* Sr₆Hg₄SnGe₃ (C2): r2SCAN (remark: doubtful: it includes the strain energy of another functional's geometry) mixing energy relative to Sr₃Hg₂Sn₂ and Sr₃Hg₂Ge₂ in the Immm structure 3.220 meV atom⁻¹